Computed values

BaNiO6SrW [F-43m]
functional: a learned potential, harmonic, on a structure that the potential relaxed and DFT didn't
lowest Γ-point optical phonon frequency from a machine-learned potential (negative if imaginary): 21 1/cm
highest Γ-point phonon frequency without LO-TO splitting (machine-learning potential): 853 1/cm
lowest phonon frequency at cell-doubling wavevectors from a machine-learning potential (negative if imaginary): 76 1/cm
frequency of the most unstable phonon mode with a machine-learned interatomic potential (negative, or 0 if all modes are stable): 0 1/cm
maximum phonon frequency (machine-learning potential): 853 1/cm
MLIP-predicted mean phonon wavenumber: 319 1/cm